Calculated properties

| compound | space group | theory | crystal density [g/cm3] | mean distance to the closest neighbouring atom [Å] | unit cell dimension a [Å] | cell parameter along the b axis [Å] | lattice constant c [Å] | lattice angle β of the conventional cell [°] |
|---|---|---|---|---|---|---|---|---|
| Ni5Cu2 | C2/m | PBEsol | 9.403 | 2.442 | 10.75 | 2.462 | 6.054 | 112.0 |